Within GGA-PBE, Zr2HfN3 [P-3m1] (in the Zr2TiN3 lattice) is found to have a DOS near E_F (about ±0.2 eV) of 0.282 states/eV per atom.

BaSc2Zr [P-6m2] was studied in PET-OMat-S (machine-learned potential) (remark: without LO-TO splitting), where its top zone-centre optical mode equals 190 1/cm.

Be3MgS3Se [R3m] was studied in PET-OMat-S (machine-learned potential), where its volume per atom equals 17 A^3/atom.

HfSi5N8 [F-43m] was studied in GFN1-xTB (tight binding), where its shear modulus (VRH average) equals 108.1 GPa, its E_VRH equals 276.4 GPa, its elastic stiffness coefficient c11 equals 335.4 GPa, its elastic stiffness coefficient c12 equals 143.4 GPa and its elastic stiffness coefficient c44 equals 117.1 GPa.

Au [Fm-3m] was studied in LDA, where its elastic stiffness coefficient c44 equals 54.43 GPa, its Voigt-Reuss-Hill Poisson ratio ν_VRH equals 0.424, its longitudinal wave velocity of the polycrystalline aggregate equals 3.454 km s⁻¹, its transverse elastic wave velocity in the polycrystal equals 1.256 km s⁻¹ and its θ_D^el equals 165.8 K. In the lab, it shows a C44 of 42 GPa (fcc, 298 K), a Poisson's ratio of 0.42 (hard drawn), a longitudinal speed of sound of 3240 m/s (293 K, hard drawn), a transverse speed of sound of 1200 m/s (293 K, hard drawn) and a Debye temperature of 165 K (fcc).

Within r²SCAN, ZrW2MoN4 [P3m1] ([11-20] axis strained uniaxially by +3%) is found to have a volume per atom of 11 A^3/atom.

NbMoSSe3 [P3m1] was studied in GGA-PBEsol, where its DOS near E_F (about ±0.2 eV) equals 0.484 states/eV per atom.

Within GGA-PBEsol, a two-dimensional crystal of VO2 is found to have a spin polarization near the Fermi level of 99.41 %.

Within GGA-PBEsol, GaAlNP [Cm] is found to have an a of 12.80 Å, a cell length b of 3.487 Å, a lattice constant c of 6.039 Å, a volumetric mass density of 3.931 g/cc, a mean NN distance of 2.053 Å and an angle β between the conventional lattice vectors a and c of 117.4 deg.

Al7N2P3As2 [Cm] was studied in GFN1-xTB (tight binding), where its volume per atom equals 18 A^3/atom.

In3GaP4 [I422] was studied in GGA-PBEsol, where its volumetric mass density equals 5.777 g/cc, its mean NN distance equals 2.705 Å, its a equals 6.745 Å, its lattice constant c equals 6.800 Å and its average of the 2 shortest interatomic distances from the P site equals 2.622 Å.

Zr6CN3 [R3] ([0001] axis strained uniaxially by +1.5%) was studied in LDA, where its DOS near E_F (about ±0.2 eV) equals 0.596 states/eV per atom, its E(ε) − E(0) equals 3.032 meV atom⁻¹ and its uniaxial tensile stress (negative in compression) equals 4.610 GPa.